Simulation summary

Compound & Space group & Case & experiment & Functional & Remark & Calculated widest gap near the Fermi level [eV] & Calculated gap between filled and empty levels [eV] \\
\hline
wurtzite cadmium(II) selenide & #186 & Zn at the Cd position, 6.25% Zn & undoped CdSe (hexagonal, P63mc): band gap 1.74 eV & DD-RSH-CAM & doubtful: differences from other cells or methods may come from unequal k-meshes, smearings or other settings & 1.989 & 1.989 \\